Calculated properties

Crystal  Space group  Case  Method  Maximum host-atom displacement [Å]
Ru2CoAl3  P4/nmm  neutral C interstitial, 24-atom cell  r²SCAN  0.379